DFT results

[r²SCAN] amorphous InGaZnO4 (a-InGaZnO4), Zn atom (with a share of the trapped electrons; neighbours O at 1.85, 1.88 and 1.95 Å; nearest metal In at 2.89 Å; 3.29 Å from the defect) at an O vacancy (charge 0; the missing O was bonded to 2 Ga and 1 Zn; nearest metals In at 2.1 Å, Zn at 2.1 Å, Ga at 2.2 Å, Ga at 2.9 Å and In at 3.2 Å) (remark: not checked against measurements; a learned potential made the glass; with the core hole its sign may differ): ΔEB(Zn 1s, initial state) with respect to the pristine-film Zn average = 0.66 eV, Zn 1s binding energy shift in the initial-state approximation, relative to the same atom without the defect = 0.46 eV